Formula  Symmetry  System  Functional  Remark  Result
cubic titanium mononitride  Fm-3m, no. 225  bismuth diffusion by exchange with a vacancy, substituting for Ti, as a complex with a vacant Ti site  DFT (r2SCAN)  not checked against measurements; activation energies built on it missed their lab check  migration energy for three-dimensional diffusion 3.60 eV; energy of the highest solute–vacancy exchange transition state above the lowest-energy solute–vacancy pair 2.28 eV
cubic niobium monocarbide  Fm-3m, no. 225  lanthanum diffusion by exchange with a vacancy, substituting for Nb, as a complex with a vacant Nb site  DFT (r2SCAN)  not checked against measurements; an upper bound; activation energies built on it missed their lab check  migration energy for three-dimensional diffusion 4.17 eV; energy of the highest solute–vacancy exchange transition state above the lowest-energy solute–vacancy pair 3.10 eV
hexagonal niobium disilicide  P6_222, no. 180  scandium diffusion by exchange with a vacancy, substituting for Nb, as a complex with a vacant Nb site  optB86b-vdW on r²SCAN geometries  not checked against measurements; an upper bound; activation energies built on it missed their lab check  migration energy along [001] 4.86 eV; upper-bound activation energy for migration in three dimensions 4.86 eV; energy of the highest solute–vacancy exchange transition state above the lowest-energy solute–vacancy pair 4.86 eV
cubic elemental silver  Fm-3m, no. 225  silver vacancy (Vac_Ag) diffusion, diffusion of a constituent element  DFT (r2SCAN)  not checked against measurements  migration energy for three-dimensional diffusion 0.61 eV